{"formula": "interstitial H near the interface of a-SiO2 on a-InGaZnO4 (interface model 2)", "case": "3.5 Å into the amorphous InGaZnO4 from interface 2, bonded to 1 O at charge +1, bonded to 1 Ga + 1 In at charge -1", "xc": "HISS", "remark": "one site in one model; a metastable level in HSE06; not converged with the cell's size; a charge may be bound only by the small cell; the same calculation in HSE06 missed its lab check", "thermodynamic transition level ε(0/-1) relative to the valence band maximum of amorphous InGaZnO4 [eV]": 1.13}
{"formula": "the gas-phase ion-pair formation e⁻ + Me2S2 → CH3SS⁻ + CH3⁺ + e⁻", "case": "parent molecule: dimethyl disulfide", "xc": "PBE0-D3(BJ)//ωB97X-D3(BJ)", "remark": "not checked against measurements", "E_th (thermochemical, 0 K) [eV]": 10.82}
{"formula": "amorphous 3:2:1 indium-gallium-zinc oxide", "case": "In atom (neighbours O at 2.01, 2.05, 2.08 and 2.11 Å; nearest metal Ga at 3.21 Å; 2.72 Å from the defect) at an O vacancy (charge +2; the missing O was bonded to 4 In; nearest metals In at 2.4 Å, In at 2.6 Å, In at 2.6 Å, In at 2.7 Å and Ga at 3.8 Å)", "xc": "r²SCAN ΔSCF", "remark": "not checked against measurements; a learned potential made the glass; without the cell's charged background, about 0.2 eV higher per unit of positive charge", "core-electron binding energy shift ΔCEBE of In 3d from the In mean in the defect-free film [eV]": 0.68}
{"formula": "SiH2(NMe2)2 adsorbed on bare Ru(0001)", "case": "coverage 0.99 per nm², intact", "xc": "r²SCAN+rVV10", "remark": "at best metastable, as a reacted form is lower in r2SCAN+rVV10", "shortest H(adsorbate)-Ru(surface) bond length [angstrom]": 2.10, "largest adsorption-induced change in C-H bond length [angstrom]": 0.033, "largest adsorption-induced change in Si-N bond length [angstrom]": 0.020, "largest adsorption-induced change in C-N bond length [angstrom]": -0.015}
{"formula": "reaction Co(CO)3(NO)(g) → Co(s) + CO2(g) + 2 CO(g) + 1/2 N2(g)", "xc": "rev-vdW-DF2", "remark": "this method missed its lab check, putting depositions too far uphill", "ΔE_rxn (electronic) [eV]": -0.27, "reaction free energy at 200 °C with each gas at 1 bar [eV]": -1.93, "reaction free energy at 300 °C with each gas at 1 bar [eV]": -2.24, "reaction free energy at 400 °C with each gas at 1 bar [eV]": -2.56}
{"formula": "O2 on dimer-reconstructed diamond(100) (2×1) with a single H on each dimer atom", "case": "coverage 0.99 per nm², intact", "xc": "RPBE-D3//r²SCAN+rVV10", "remark": "not checked against measurements", "adsorption energy (negative if bound) [eV]": -0.10}
{"formula": "amorphous Si3N4 surface with 4.3 NH2 nm⁻² and 4.3 NH nm⁻²", "case": "RuO4 adsorbed on a full inhibitor layer of butyltrihydroxysilane (bound by Si(nBu)(OH)3 + NH2* → SiC4H11O3* + NH3; 3.4 per nm²), 1.16 nm² cell", "xc": "transition-state theory on r²SCAN+rVV10", "remark": "not checked against measurements; one patch of a glass that a learned potential made; the slab has a lower form; with estimated vibrations", "Arrhenius activation energy of molecular desorption at 250 °C [eV]": 0.33, "log10(A_des / s⁻¹) for molecular desorption at 250 °C": 15.4, "base-10 logarithm of the rate constant for desorption of the intact molecule in s⁻¹ at 150 °C": 11.5, "base-10 logarithm of the rate constant for desorption of the intact molecule in s⁻¹ at 250 °C": 12.2, "base-10 logarithm of the rate constant for desorption of the intact molecule in s⁻¹ at 350 °C": 12.7}
{"formula": "MoSi2 (moly disilicide)", "sg": "I4/mmm, #139", "case": "freestanding (110) thin film (t = 0.68 nm), 3 atomic layers, with 5.6 H atoms/nm² adsorbed in an ordered layer on the top face, 300 K, current along [1-10]", "xc": "PBEsol on rescaled r²SCAN geometries", "remark": "not checked against measurements", "conductance per unit width in the ballistic limit [G₀/nm]": 3.34, "ballistic conductance per unit cross-sectional area [×10¹⁵ S/m²]": 0.381, "ballistic conductance per area normalized to the bulk value": 3.13, "σ/σ_bulk in the constant relaxation time approximation with τ = τ_bulk": 2.09, "ballistic conductance ratio G/G_clean (same crystallographic direction)": 0.586}